{"compound": "ZnRhMgSr", "space_group": "R3m", "method": "r2SCAN", "width of the photon-energy range with hyperbolic dispersion [eV]": 0.00, "average imaginary part of the interband relative permittivity (800–2500 nm)": 30}
{"compound": "In3Pd4Sc", "space_group": "I4/mmm", "method": "r2SCAN", "width of the photon-energy range with hyperbolic dispersion [eV]": 0.00, "average imaginary part of the interband relative permittivity (800–2500 nm)": 28}
{"compound": "Sn4AgCu", "space_group": "C2/c", "method": "r2SCAN", "width of the photon-energy range with hyperbolic dispersion [eV]": 0.00, "average imaginary part of the interband relative permittivity (800–2500 nm)": 77}
{"compound": "Pd2RhTe6", "space_group": "C2/m", "method": "r2SCAN+rVV10", "width of the photon-energy range with hyperbolic dispersion [eV]": 0.00, "average imaginary part of the interband relative permittivity (800–2500 nm)": 27}
{"compound": "ordered LaGa1.5Al2.5", "space_group": "P-4m2", "method": "r2SCAN", "width of the photon-energy range with hyperbolic dispersion [eV]": 0.00, "average imaginary part of the interband relative permittivity (800–2500 nm)": 45}
{"compound": "GaScGe", "space_group": "Cmmm", "method": "r2SCAN", "width of the photon-energy range with hyperbolic dispersion [eV]": 0.00, "average imaginary part of the interband relative permittivity (800–2500 nm)": 48}
{"compound": "GaRuSr", "space_group": "P4/nmm", "method": "r2SCAN", "width of the photon-energy range with hyperbolic dispersion [eV]": 0.00, "average imaginary part of the interband relative permittivity (800–2500 nm)": 9.4}
{"compound": "Y5CuAg4", "space_group": "P4/mmm", "method": "r2SCAN", "width of the photon-energy range with hyperbolic dispersion [eV]": 0.00, "average imaginary part of the interband relative permittivity (800–2500 nm)": 29}
{"compound": "La2Sr", "space_group": "P-3m1", "method": "r2SCAN", "width of the photon-energy range with hyperbolic dispersion [eV]": 0.00, "average imaginary part of the interband relative permittivity (800–2500 nm)": 36}
{"compound": "Zn2CuLa3", "space_group": "Cmmm", "method": "r2SCAN", "width of the photon-energy range with hyperbolic dispersion [eV]": 0.00, "average imaginary part of the interband relative permittivity (800–2500 nm)": 31}
{"compound": "Pt2Rh6NiLa3", "space_group": "R-3m", "method": "r2SCAN", "width of the photon-energy range with hyperbolic dispersion [eV]": 0.00, "average imaginary part of the interband relative permittivity (800–2500 nm)": 56}
{"compound": "Ir2Y2Ca", "space_group": "P4/mbm", "method": "r2SCAN", "width of the photon-energy range with hyperbolic dispersion [eV]": 0.00, "average imaginary part of the interband relative permittivity (800–2500 nm)": 37}
{"compound": "CaMg15In4", "space_group": "P4/mmm", "method": "r2SCAN", "width of the photon-energy range with hyperbolic dispersion [eV]": 0.00, "average imaginary part of the interband relative permittivity (800–2500 nm)": 67}
{"compound": "IrCa2Ge3", "space_group": "Fmmm", "method": "r2SCAN", "width of the photon-energy range with hyperbolic dispersion [eV]": 0.00, "average imaginary part of the interband relative permittivity (800–2500 nm)": 26}
{"compound": "GaPtYLa", "space_group": "Amm2", "method": "r2SCAN", "width of the photon-energy range with hyperbolic dispersion [eV]": 0.00, "average imaginary part of the interband relative permittivity (800–2500 nm)": 38}
{"compound": "NbMo4", "space_group": "C2/m", "method": "r2SCAN", "width of the photon-energy range with hyperbolic dispersion [eV]": 0.00, "average imaginary part of the interband relative permittivity (800–2500 nm)": 31}
{"compound": "Al4ZnAg3La2", "space_group": "P-4m2", "method": "r2SCAN", "width of the photon-energy range with hyperbolic dispersion [eV]": 0.00, "average imaginary part of the interband relative permittivity (800–2500 nm)": 28}
{"compound": "WTaSe4", "space_group": "P-6m2", "method": "r2SCAN+rVV10", "width of the photon-energy range with hyperbolic dispersion [eV]": 0.16, "average imaginary part of the interband relative permittivity (800–2500 nm)": 2.4}
{"compound": "Sr2Ag5In4", "space_group": "Fmmm", "method": "r2SCAN", "width of the photon-energy range with hyperbolic dispersion [eV]": 0.00, "average imaginary part of the interband relative permittivity (800–2500 nm)": 45}
{"compound": "CuNiBaGe2", "space_group": "I-4m2", "method": "r2SCAN", "width of the photon-energy range with hyperbolic dispersion [eV]": 0.00, "average imaginary part of the interband relative permittivity (800–2500 nm)": 20}
{"compound": "Sn4CuRh3Ca2", "space_group": "P-4m2", "method": "r2SCAN", "width of the photon-energy range with hyperbolic dispersion [eV]": 0.00, "average imaginary part of the interband relative permittivity (800–2500 nm)": 38}
{"compound": "Al2Mg", "space_group": "P63/mmc", "method": "r2SCAN", "width of the photon-energy range with hyperbolic dispersion [eV]": 0.00, "average imaginary part of the interband relative permittivity (800–2500 nm)": 107}
{"compound": "Sn3Te", "space_group": "P4/mmm", "method": "r2SCAN+rVV10", "width of the photon-energy range with hyperbolic dispersion [eV]": 0.00, "average imaginary part of the interband relative permittivity (800–2500 nm)": 47}
{"compound": "Zn4Ga2Al", "space_group": "R-3m", "method": "r2SCAN", "width of the photon-energy range with hyperbolic dispersion [eV]": 0.00, "average imaginary part of the interband relative permittivity (800–2500 nm)": 88}
{"compound": "AlMo4Nb5", "space_group": "P4/mmm", "method": "r2SCAN", "width of the photon-energy range with hyperbolic dispersion [eV]": 0.00, "average imaginary part of the interband relative permittivity (800–2500 nm)": 63}
{"compound": "Ca3Pt7Si4", "space_group": "C2/m", "method": "r2SCAN", "width of the photon-energy range with hyperbolic dispersion [eV]": 0.00, "average imaginary part of the interband relative permittivity (800–2500 nm)": 35}
{"compound": "CoFe3", "space_group": "P4/nmm", "method": "r2SCAN", "width of the photon-energy range with hyperbolic dispersion [eV]": 0.00, "average imaginary part of the interband relative permittivity (800–2500 nm)": 21}
{"compound": "AuV2C", "space_group": "R-3m", "method": "r2SCAN", "width of the photon-energy range with hyperbolic dispersion [eV]": 0.00, "average imaginary part of the interband relative permittivity (800–2500 nm)": 33}
{"compound": "La2Zn7Ge", "space_group": "P-4m2", "method": "r2SCAN", "width of the photon-energy range with hyperbolic dispersion [eV]": 0.00, "average imaginary part of the interband relative permittivity (800–2500 nm)": 35}
{"compound": "AuMg3Ca4", "space_group": "P4/mmm", "method": "r2SCAN", "width of the photon-energy range with hyperbolic dispersion [eV]": 0.00, "average imaginary part of the interband relative permittivity (800–2500 nm)": 12}
{"compound": "YAsSe", "space_group": "I4/mmm", "method": "r2SCAN", "width of the photon-energy range with hyperbolic dispersion [eV]": 1.77, "average imaginary part of the interband relative permittivity (800–2500 nm)": 7.1}
{"compound": "GaMgCu2S4", "space_group": "I-42m", "method": "r2SCAN", "width of the photon-energy range with hyperbolic dispersion [eV]": 0.17, "average imaginary part of the interband relative permittivity (800–2500 nm)": 2.8}